Calculated properties

LAK on r2SCAN geometries gives an O atom (bonded to 4 Zn; 3.25 Å from the defect) at an O vacancy (charge 0; the missing O was bonded to 1 Ga and 3 Zn; nearest metals Ga at 1.5 Å, Zn at 1.6 Å, Zn at 2.7 Å, Zn at 2.8 Å and Zn at 3.1 Å) in a-GaZnO (Ga:Zn = 1:5) (remark: such values missed their lab check; a learned potential made the glass) a nuclear quadrupole coupling constant C_Q of ¹⁷O of 0.99 MHz.
r2SCAN-D4//ωB97X-D3(BJ) predicts that the gas-phase ion-pair formation e⁻ + W(CO)5(thf) → W(CO)4(thf)⁻ + CO⁺ + e⁻ (thf: tetrahydrofuran) (remark: not checked against measurements) has an E_th (thermochemical, 0 K) of 14.36 eV.
HSE predicts that N substituting for O neighboring In substituting for Hf in m-HfO2 (in its lowest form at each charge) (remark: not checked against measurements) has a charge-state +3 relaxation volume, Fermi level pinned to the valence band edge of 9.3 Å^3 and a defect relaxation volume in charge state +3 at E_F = E_CBM of 9.5 Å^3.
rev-vdW-DF2 gives Ni(CH2CHCH2)2(ads) → Ni(CH2CHCH2)(CH2CHCH)(ads) + H(ads) on Ni-terminated δ-Ni2Si(100) (axes b < a < c), I-precovered at 4.8 nm⁻² (1.05 nm² cell) a d(C–H) at the transition state for the bond being cleaved of 1.88 Å, a modulus of the imaginary harmonic frequency of the transition structure on a rigid slab of 519 1/cm, a Bader charge on the adsorbate in the transition state (net) of -0.24 e and a ΔZPE‡ (forward) of -0.16 eV.
ωB97X-D3(BJ) gives the gas-phase protolysis IrCl3 + H2O2 → Ir(OOH)Cl2 + HCl a triplet-path activation entropy from the free reactants (298 K, 1 bar) of -167.6 J/(mol K) and a ΔE_ZPE (triplet TS minus separated reactants) of -8.0 kJ mol⁻¹.
PBEsol on r2SCAN geometries predicts that Nb-for-Ti substitution in amorphous Ti47N33O20 (mean over sites) (remark: not checked against measurements; a learned potential made the glass) has a substitutional formation energy referenced to bulk Nb and bulk Ti of 1.14 eV.
RPBE//r2SCAN+rVV10 predicts that the reaction Ti(NMe2)4 → Ti(NMe2)3* + NMe2* (dissociative adsorption) on bare Pt(111) (1.07 nm² cell) (remark: not checked against measurements; its electronic state is in doubt; other bonds change too) has a reaction energy relative to the separated reactants of 1.21 eV.
transition-state theory on r2SCAN+rVV10 gives the reaction O-H* + ZrCl4 → O-ZrCl3* + HCl (first ligand exchange) on amorphous InGaZnO4 with 6.9 OH per nm² (1.16 nm² cell) (remark: this method missed its lab check on barriers; a higher saddle may lie on the way; one patch of a glass that a learned potential made; other bonds change too; the products lie above the transition state) a log10 of the rate constant (s⁻¹) for reaction from the adsorbed state at 100 °C of -3.2, a log10 of the rate constant (s⁻¹) for reaction from the adsorbed state at 200 °C of 0.3, a log10 of the rate constant (s⁻¹) for reaction from the adsorbed state at 300 °C of 2.6 and a log10 of the rate constant (s⁻¹) for reaction from the adsorbed state at 400 °C of 4.2.
r²SCAN gives diffusion of interstitial Re in W2N in #141 a Q_B(Re, TS) from Bader charge analysis of -0.05 e, a Re magnetic moment at the saddle point of 0 μ_B, a relaxation volume at the saddle point of 26.8 Å^3, a minimum Re-N distance at the transition state of 2.14 Å and a minimum Re-W distance at the transition state of 2.30 Å.
r²SCAN gives the Cu-Cl pair (Cu on Ru's site and Cl off-centre on a vacant Ru site) in Ru in #194 (96-site supercell, 2.73 Å apart, on lattice sites 2.65 Å apart, sharing 2 host neighbours, Cl beside 4 Ru) a nearest Cl–Ru separation of 2.33 Å and a distance of the chlorine atom from its nominal lattice position of 0.55 Å.
DD-r2SCAN predicts that Zn on Zr's site in monoclinic ZrO2 in P21/c (net spin 2 μB at charge +2 and 1 μB at charge +1) (remark: the same atoms are lower as another defect; one charge is never the lowest (negative U); the host also self-traps holes; from an extrapolated curve; such barriers missed their lab check, and real ones can be far lower) has a classical hole-capture energy barrier from the crossing of the configuration-coordinate curves, initial charge +1 of 0.01 eV and a nonradiative hole capture barrier in the Marcus approximation, charge state +1 before capture of 0.01 eV.
r2SCAN-D4/SMD//B3LYP-D4 gives the breaking of the Si-O bond in a cluster model of SiO2, Si(OH)2F-OSi(OH)3, on reaction with F⁻ in the aqueous phase (1 further explicit water, etchant at 1 mol/L, associative path) (remark: this method missed its lab check; the change with temperature is unreliable; with so few waters the barrier may be far off) a per-bond log10 TST rate (rate in s⁻¹) for 1 M etchant at T = 80 °C of 3.7.
scalar-relativistic MP2 gives an isolated Tc⁰–Re⁰ atom pair (lowest electronic state found, relative to the separate atoms) (remark: not checked against measurements; lacks spin-orbit coupling, which matters here) an interatomic potential at 1.3 Å of 44.39 eV and an interatomic potential at 1.4 Å of 23.04 eV.
HSE06 on r2SCAN geometries predicts that an O atom (bonded to 3 Ga; 3.40 Å from the defect) at an O vacancy holding one H (charge -1; as H on metal; the missing O was bonded to 2 Ga and 1 Zn; nearest metals Ga at 1.6 Å, Zn at 1.8 Å, Ga at 3.1 Å, Zn at 3.4 Å and Ga at 3.5 Å) in amorphous Ga-Zn oxide (Ga:Zn = 2:1) (remark: such values missed their lab check; a learned potential made the glass; metals trap two of the electrons) has a nuclear quadrupole coupling constant C_Q of ¹⁷O of 5.33 MHz.
HSE06 ΔSCF on r2SCAN geometries gives interstitial H neighboring C substituting for B in hexagonal BN (at the measured lattice, charge 0, atom: C with 1 H at 1.09 Å and 3 N at 1.48 Å, part of the defect) (remark: such values missed their lab check) a C 1s BE shift referenced to the carbon-on-nitrogen defect with charge -1 of 8.08 eV.
DD-PBE0 on HSE06 geometries predicts that Si substituting for Hf neighboring La substituting for Zr in ordered Hf0.5Zr0.5O2 in #7 (polar orthorhombic phase, Hf and Zr in alternate (001) planes, charge 0, spin 1/2, about C1 symmetry, nucleus: Zr with 7 O at 2.03 to 2.41 Å, 2.05 Å from the atom with the most spin) (remark: a lower, rearranged state exists; the isotropic part lacks core polarization) has an axial hyperfine parameter b of ⁹¹Zr (defined by A∥ = a + 2b) of -0.61 MHz.